Computed values

When I trapped at a vacancy of Al in nickel monoaluminide in #221 is calculated with PBEsol on rescaled r²SCAN geometries (remark: not checked against measurements; the lowest interstitial has a host atom off its site, which may take a high barrier to reach; the small cell strains the interstitial, raising its energy; the lone vacancy reconstructs, with one Ni atom moved from its own site to a site of Al), the log₁₀(N_vac/N_host) for a trapped I fraction of 0.5 at T = 100 °C is -88.7, the log₁₀(N_vac/N_host) for a trapped I fraction of 0.5 at T = 400 °C is -48.1 and the log₁₀(N_vac/N_host) for a trapped I fraction of 0.5 at T = 800 °C is -29.2.